First-principles data

* amorphous InZnO_x (In/Zn = 1/3), Zn atom (bonded to 4 O; 3.66 Å from the defect) at interstitial H (charge +1; as a hydroxyl; nearest metals Zn at 2.2 Å, Zn at 2.3 Å, Zn at 2.5 Å, Zn at 2.7 Å and Zn at 2.7 Å): HSE06 on r2SCAN geometries (remark: such values missed their lab check; a learned potential made the glass) ⁶⁷Zn NMR quadrupolar coupling parameter C_Q 23.6 MHz
* aqueous Cd-Te scission with HCl as the etching species (Cd(OH)(H₂O)₂-TeH cluster for CdTe), 3 further explicit waters, etchant at 1 mol/L, its parts already together, a path on which the metal first binds the new group: ωB97M-V/SMD//B3LYP-D4 (remark: this method missed its lab check; the change with temperature is unreliable; the metal has fewer neighbors than in many solids, so may react far more easily than its film; the metal may hold too few waters; ωB97M-V's barriers on metals are below measured ones) overall free-energy barrier ΔG‡ (80 °C, largest climb from the reactants or any earlier minimum) 57.0 kJ/mol, log10 of the per-bond transition state theory rate in s⁻¹ at 80 °C with 1 M preformed etchant complex 4.4
* Al(C₂H₅)₃* → Al(C₂H₅)₂* + C₂H₅* on Al-terminated Al₃Ta(110) with 17.2 preadsorbed Al atoms/nm², 1.4 nm² cell: RPBE//rev-vdW-DF2 (remark: the surface itself rearranges; the clean surface's value is doubtful) ΔEa,app (covered − clean), with gas-phase reference states 0.52 eV
* rhombohedral lanthanum aluminium oxide, vacant aluminum site (Va_Al), net spin 2 μB at charge +1 and 1 μB at charge 0, in a metastable form at charge 0: HSE (remark: the same atoms are lower as another defect) generalized coordinate change ΔQ, charge states +1/0 3.79 amu^½ Å, maximum ionic displacement between the +1 and 0 charge states 0.32 Å